Calculated properties

A (101)-oriented surface of rubidium mercury tin telluride (Rb₂HgSnTe₄) [I4̄2m, tetragonal] (terminated by half a layer of RbSn over Te, from the bulk band edges) was studied in HSE06, where its E_vac − E_CBM equals 3.62 eV. Within HSE06, the (101) surface of MnSnGeO6 [P42nm] (ending in O over GeO, from the bulk band edges) is found to have an E_vac − E_CBM of 6.45 eV. A (010)-oriented surface of copper nickel oxide (CuNi₃O₄) [Cmmm, orthorhombic] (terminated by O over 2 Ni, from the bulk band edges) was studied in r²SCAN+U, where its E_vac − E_CBM equals 3.96 eV. Within HSE06, a tetragonal BaWO₄(001) slab (terminated by 2 O over BaW, from the bulk band edges) is found to have an E_vac − E_CBM of 1.77 eV. The (10-11) surface of Y6IrO12 [R-3] (ending in O over O and Y, from the bulk band edges) was studied in HSE06, where its E_vac − E_CBM equals 4.84 eV. A (101̄4)-oriented surface of barium iridium tantalum oxide (Ba₄Ir₃TaO₁₂) [R3̄m, rhombohedral] (terminated by half a layer of Ba₂O₂ over Ir, from the bulk band edges) was studied in HSE06, where its E_vac − E_CBM equals 2.56 eV. a C2 O12 P2 Sn4(011) slab [P2₁/c, monoclinic] (terminated by O over SnO, P and SnO, from the bulk band edges) was studied in HSE06, where its E_vac − E_CBM equals 3.66 eV. A (001)-oriented surface of silver magnesium indium sulfide (AgMg₂InS₄) [I4̄2m, tetragonal] (terminated by half a layer of Mg over 2 S, from the bulk band edges) was studied in r2SCAN, where its E_vac − E_CBM equals 3.48 eV.